compound, system, functional, remark, shortest Cl–Al_surf bond distance [Å], longest Cl–Al(surf) bond length [Å], z − z(top heavy atom of the adsorbate-free surface) [Å]
"bare, unpassivated (101̄0) AlN", "Cl atom (bonded to 2 Al of the surface) of reacted AlCl3 (split into AlCl2 (on Al and N) and Cl (on Al)), surface coverage 1.08 nm⁻²", r2SCAN+rVV10, other products may be lower, 2.34, 2.51, 1.9